Calculated properties

- HfMoN₂ (space group P3m1, No. 156), W-on-Hf substitution (W_Hf), 1 out of 9: SevenNet-l3i5 (machine-learned potential) substitution energy E_sub 4.00 eV
- α-tungsten trioxide (space group P4/ncc, No. 130), N-on-O substitution (N_O) (next to 1 W), 4.17% N substitution: DFT (PBEsol) total spin magnetic moment of the cell 1 Bohr magnetons, maximum local spin moment 0.340 Bohr magnetons
- ordered Ge₂.₅Si₀.₅N₄ (space group R-3m, No. 166), neutral N vacancy (V_N) (next to 4 Ge), 28-atom host supercell: DFT (r2SCAN) average outward movement of the atoms coordinating the defect site -0.019 angstrom, maximum host-atom displacement 0.127 angstrom
- ordered Ge₀.₅SiSn₀.₅C (space group P3m1, No. 156), (11-20)-oriented surface, slab thickness = 3.5 Å: DFT (PBEsol) ⟨dNN⟩ 1.922 angstrom, geometric slab thickness excluding atomic radii 3.139 angstrom, minimum nearest-neighbour distance 1.769 angstrom